According to r²SCAN+rVV10, a single Ru adatom on clean NiSi(010) (Pnma setting with b as the shortest axis) (remark: probably depends on the cell's size; the thin slab distorts; the surface is metastable, as it has a lower form) has a shortest adatom–Si bond length at the saddle point of the hop with the lowest activation energy of 2.22 Å, a z_TS − z_top(clean) for the lowest-barrier hop of 1.35 Å, a q_Bader at the saddle point of the easiest hop of -0.81 e and an absolute Hirshfeld spin moment of the adatom at the saddle point of the easiest hop of 1.22 μ_B.
According to r²SCAN+rVV10, an isolated Rh adatom on Cl-terminated Si(100)-(2×1) (one Cl per dimer atom) has a shortest adatom–Si bond length at the saddle point of the hop with the lowest activation energy of 2.25 Å, a z_TS − z_top(clean) for the lowest-barrier hop of -2.20 Å, a q_Bader at the saddle point of the easiest hop of -0.78 e and an absolute Hirshfeld spin moment of the adatom at the saddle point of the easiest hop of 0.51 μ_B.